DFT results

LiF (100)/CdF2 (111) heterointerface; r2SCAN+rVV10 with HSE06 band edges; valence band discontinuity ΔE_v (positive if higher in LiF) -0.285 eV; conduction band discontinuity ΔE_c (positive if higher in LiF) 6.34 eV
P-3m1 MgBr2(0001) on P-3m1 Er2O2Se(0001); r2SCAN+rVV10 with HSE06 band edges (remark: 4f levels left out); valence band discontinuity ΔE_v (positive if higher in MgBr2) -3.70 eV; conduction band discontinuity ΔE_c (positive if higher in MgBr2) -1.21 eV
CaMg2N2 (0001)/hexagonal BN (0001) heterointerface; r2SCAN+rVV10 with HSE06 band edges; valence band discontinuity ΔE_v (positive if higher in CaMg2N2) 3.85 eV; conduction band discontinuity ΔE_c (positive if higher in CaMg2N2) 1.64 eV
CuAlS2 (110)/Te (10-10) heterointerface; r2SCAN+rVV10 with HSE06 band edges; valence band discontinuity ΔE_v (positive if higher in CuAlS2) -0.704 eV; conduction band discontinuity ΔE_c (positive if higher in CuAlS2) 2.02 eV
Fm-3m MgSe(100) on F-43m GaN(100), fit 2; r2SCAN+rVV10 with HSE06 band edges; valence band discontinuity ΔE_v (positive if higher in MgSe) 0.811 eV; conduction band discontinuity ΔE_c (positive if higher in MgSe) 0.344 eV
Fm-3m NaBr(100) on I-42d AgInSe2(101), fit 2; r2SCAN+rVV10 with HSE06 band edges; valence band discontinuity ΔE_v (positive if higher in NaBr) -1.79 eV; conduction band discontinuity ΔE_c (positive if higher in NaBr) 2.67 eV
NaBr (100)/CuInTe2 (001) heterointerface; r2SCAN+rVV10 with HSE06 band edges; valence band discontinuity ΔE_v (positive if higher in NaBr) -1.32 eV; conduction band discontinuity ΔE_c (positive if higher in NaBr) 3.18 eV
F-43m CuI(100) on Pnma Sb2Se3(100); r2SCAN+rVV10 with HSE06 band edges; valence band discontinuity ΔE_v (positive if higher in CuI) 0.695 eV; conduction band discontinuity ΔE_c (positive if higher in CuI) 1.91 eV
V2O5 (001)/Bi2Te2S (0001) heterointerface; r2SCAN+rVV10 with HSE06 band edges; valence band discontinuity ΔE_v (positive if higher in V2O5) -2.54 eV; conduction band discontinuity ΔE_c (positive if higher in V2O5) 0.0639 eV
CuBSe2 (110)/FeSi2 (010) heterointerface; r2SCAN+rVV10 with HSE06 band edges; valence band discontinuity ΔE_v (positive if higher in CuBSe2) -0.120 eV; conduction band discontinuity ΔE_c (positive if higher in CuBSe2) 0.602 eV
Mg2SiO4 (101)/AlInN2 (100) [wurtzite (11-20)] heterointerface; r2SCAN+rVV10 with HSE06 band edges; valence band discontinuity ΔE_v (positive if higher in Mg2SiO4) -1.91 eV; conduction band discontinuity ΔE_c (positive if higher in Mg2SiO4) 2.35 eV
ZnTe (110)/hexagonal CdS (11-20) heterointerface, lattice match 2; r2SCAN+rVV10 with HSE06 band edges; valence band discontinuity ΔE_v (positive if higher in ZnTe) 1.17 eV; conduction band discontinuity ΔE_c (positive if higher in ZnTe) 1.02 eV
PtGeSe (010)/SrTiO3 (100) heterointerface; r2SCAN+rVV10 with HSE06 band edges; valence band discontinuity ΔE_v (positive if higher in PtGeSe) 1.25 eV; conduction band discontinuity ΔE_c (positive if higher in PtGeSe) -1.18 eV
MgO (100)/BaZnO2 (01-12) heterointerface; r2SCAN+rVV10 with HSE06 band edges; valence band discontinuity ΔE_v (positive if higher in MgO) -0.383 eV; conduction band discontinuity ΔE_c (positive if higher in MgO) 2.33 eV
P63/mmc AgCoO2(0001) on P63/mmc WS2(0001); r2SCAN+rVV10 with HSE06 band edges; valence band discontinuity ΔE_v (positive if higher in AgCoO2) -0.270 eV; conduction band discontinuity ΔE_c (positive if higher in AgCoO2) 1.02 eV
Li2Te (110)/Li2AgSb (100) heterointerface, lattice match 3; r2SCAN+rVV10 with HSE06 band edges; valence band discontinuity ΔE_v (positive if higher in Li2Te) -2.42 eV; conduction band discontinuity ΔE_c (positive if higher in Li2Te) -0.167 eV
KCl (100)/Ba2TiO4 (001) heterointerface, lattice match 2; r2SCAN+rVV10 with HSE06 band edges; valence band discontinuity ΔE_v (positive if higher in KCl) -0.556 eV; conduction band discontinuity ΔE_c (positive if higher in KCl) 0.273 eV
AlN (10-10)/SrAu2O4 (100) heterointerface; r2SCAN+rVV10 with HSE06 band edges; valence band discontinuity ΔE_v (positive if higher in AlN) 0.493 eV; conduction band discontinuity ΔE_c (positive if higher in AlN) 3.01 eV
GaF3 (0001)/AlF3 (0001) heterointerface, lattice match 3; r2SCAN+rVV10 with HSE06 band edges; valence band discontinuity ΔE_v (positive if higher in GaF3) -0.163 eV; conduction band discontinuity ΔE_c (positive if higher in GaF3) -3.15 eV
cubic ZnS (110)/SrTiO3 (100) heterointerface, lattice match 3; r2SCAN+rVV10 with HSE06 band edges; valence band discontinuity ΔE_v (positive if higher in ZnS) 1.69 eV; conduction band discontinuity ΔE_c (positive if higher in ZnS) 1.76 eV
GaAs (110)/CdSiAs2 (110) heterointerface; r2SCAN+rVV10 with HSE06 band edges; valence band discontinuity ΔE_v (positive if higher in GaAs) 0.219 eV; conduction band discontinuity ΔE_c (positive if higher in GaAs) 0.0713 eV
orthorhombic CaSnO3 (100)/LaTaO4 (100) heterointerface; r2SCAN+rVV10 with HSE06 band edges; valence band discontinuity ΔE_v (positive if higher in CaSnO3) -0.468 eV; conduction band discontinuity ΔE_c (positive if higher in CaSnO3) -1.26 eV
CaZnF4 (001)/SrZnF4 (001) heterointerface; r2SCAN+rVV10 with HSE06 band edges; valence band discontinuity ΔE_v (positive if higher in CaZnF4) 0.0302 eV; conduction band discontinuity ΔE_c (positive if higher in CaZnF4) 0.197 eV
P41212 SiO2(001) on P2/c ScNbO4(010); r2SCAN+rVV10 with HSE06 band edges; valence band discontinuity ΔE_v (positive if higher in SiO2) -0.358 eV; conduction band discontinuity ΔE_c (positive if higher in SiO2) 2.06 eV